Calculated properties

* Ag₃CuIn(100) [Pnma, No. 62], 13.9 Å film: hybrid DFT (HSE06) calculated Eg 0.00 eV
* UMn4P2 [P42/mnm]: v2-sregTM calculated Eg 0.00 eV
* HgS₂Zr(11-20) [R-3m, No. 166], 3.6 Å film: hybrid DFT (HSE06) calculated Eg 1.73 eV
* AuSc₄Se₃(010) [P2/c, No. 13], 7.7 Å film: hybrid DFT (HSE06) calculated Eg 0.00 eV
* Cr₂V₃(001) [I4/mmm, No. 139], 21.8 Å film: BEEF-vdW calculated Eg 0.00 eV
* MoSeTe₃V [C2/m, No. 12]: hybrid DFT (HSE06) calculated Eg 0.00 eV
* CuGaOS(001) [P2₁/c, No. 14], 14.7 Å film: hybrid DFT (HSE06) calculated Eg 1.85 eV
* AsC₂Hf₄S [P-6m2, No. 187]: optB88-vdW calculated Eg 0.00 eV
* Hg₃STe₂ [I-4m2, No. 119]: hybrid DFT (HSE06) calculated Eg 0.00 eV
* Pb2BiBr [R-3m]: DFT (PBEsol) calculated Eg 0.00 eV
* MgNaO₂Rb, (001)-cut slab, about 9 Å thick (on the ordered crystal's own axes), with Tl for the outermost Rb: hybrid DFT (HSE06) calculated Eg 3.13 eV
* InSb-IV [Cmcm, No. 63]: hybrid DFT (HSE06) calculated Eg 0.00 eV; vs measured: InSb (cubic, F-43m): band gap 0.18 eV (300 K)
* Ba₂O₆SeSr(110) [Fm-3m, No. 225], 8.8 Å film: r2SCAN+SOC calculated Eg 2.20 eV
* Ag₅Cu(010) [Amm2, No. 38], 5.6 Å film: hybrid DFT (HSE06) calculated Eg 0.00 eV
* CaRh₂Si₂(100) [I4/mmm, No. 139], 6.1 Å film: hybrid DFT (HSE06) calculated Eg 0.00 eV
* Al₄InN₂P₃(11-20) [R3m, No. 160], 7.3 Å film: HSE12s+SOC calculated Eg 1.93 eV
* Au₂NiZn, (110)-cut slab, about 8 Å thick, with Ag for the outermost Au: DFT (r2SCAN) calculated Eg 0.00 eV
* FrAgF5 [C2/m], (100) surface, 4.4 Å film: hybrid DFT (HSE06) calculated Eg 0.00 eV
* K2W2O7 [P21/c]: HSE12s calculated Eg 3.87 eV
* IrNb₂Si₂(100) [P4/mbm, No. 127], 12.2 Å film: DFT (PBEsol) calculated Eg 0.00 eV
* Rh₄Sc₂SnZn [R-3m, No. 166]: DFT (r2SCAN) calculated Eg 0.00 eV
* Mg3Ir2Ag, (110) film, about 11 Å thick (on the ordered crystal's own axes), with Au for the outermost Ag: HISS calculated Eg 0.00 eV
* CoNi₄Pt₂, (100)-cut slab, about 8 Å thick (on the ordered crystal's own axes): hybrid DFT (HSE06) calculated Eg 0.00 eV
* LaPt₂Zn₂(100) [I4/mmm, No. 139], 4.0 Å film: HISS calculated Eg 0.00 eV
* η-Mn₃N₂(110), 7.9 Å film: HSEsol (remark: not the ground state) calculated Eg 0.00 eV
* AuLa₃O₆ [P2/m, No. 10]: WC calculated Eg 1.69 eV
* Ga₂Ni₅Pt₂ [C2/m, No. 12]: hybrid DFT (HSE06) calculated Eg 0.00 eV
* BiInSn, (100)-cut slab, about 9 Å thick, with Tl for the outermost In: GAM calculated Eg 0.00 eV
* VGeO4 [I41md]: DFT (LDA) calculated Eg 0.00 eV
* AsLaRu₂Si(100) [I4mm, No. 107], 10.5 Å film: hybrid DFT (HSE06) calculated Eg 0.00 eV
* AlAu₃Ga₂(001) [Pmmn, No. 59], 10.5 Å film: hybrid DFT (HSE06) calculated Eg 0.00 eV
* AlGaNb₂O₈ [Cm, No. 8]: hybrid DFT (HSE06) calculated Eg 5.14 eV